Calculated properties

Calculations on a complex of vanadium incorporated on the silicon sublattice and a carbon vacancy defect in 4H-SiC (4H polytype, charge +2, spin 1/2, on the hexagonal site of C and the quasi-cubic site of Si, about Cs symmetry, nucleus: C with 3 Si at 1.89 to 1.90 Å and 1 V at 2.06 Å, 2.06 Å from the atom with the most spin) with PBEsol on HSE06 geometries yield a ¹³C Fermi contact term a of -15.2 MHz, an axial component b of the carbon-13 hyperfine tensor (A∥ = a + 2b) of 1.41 MHz and a ∫(ρ↑ − ρ↓) dV over the atom's Voronoi cell of 0.000 electrons.